First-principles data

## w-CoO(0001) with a bridging OH density of 5.7 × 10¹⁴ cm⁻² (Co native oxide model), reaction O-H* + Mo(NtBu)2(NMe2)2 → O-Mo(NtBu)2(NMe2)* + HNMe2 (Mo(NtBu)2(NMe2)2 = bis(tert-butylimido)bis(dimethylamido)molybdenum), surface cell area 1.40 nm², p = 10 Pa
transition-state theory on r2SCAN+rVV10 results
remark: this method missed its lab check on sticking probabilities
log10(r_net / s⁻¹) per site at 150 °C, competing reactions neglected: 4.2
log10(r_net / s⁻¹) per site at 250 °C, competing reactions neglected: 4.1
log10(r_net / s⁻¹) per site at 350 °C, competing reactions neglected: 4.1
log10(r_net / s⁻¹) per site at 450 °C, competing reactions neglected: 4.0

## amorphous HfO2 with 6.7 OH per nm², reaction [C8H17O3P]H* + Hf(NMe2)4 → [C8H17O3P]Hf(NMe2)3* + HNMe2 (Hf(NMe2)4 = tetrakis(dimethylamido)hafnium) at a full inhibitor layer of octylphosphonic acid (bound by OctPO3H2 + OH* → PC8H17O3* + H* + H2O; 5.0 per nm²), less one molecule per cell,, 1.19 nm² cell, gas at 10 Pa
transition-state theory on optB88-vdW//r2SCAN+rVV10 results
remark: not checked against measurements; from a constrained structure, not a true saddle; one patch of a glass that a learned potential made; the final products' energy is unknown; the reference layer relaxed to a lower form; with estimated vibrations
log10(r_net / s⁻¹) per site at 150 °C, competing reactions neglected: -53.0
log10(r_net / s⁻¹) per site at 250 °C, competing reactions neglected: -44.4
log10(r_net / s⁻¹) per site at 350 °C, competing reactions neglected: -38.5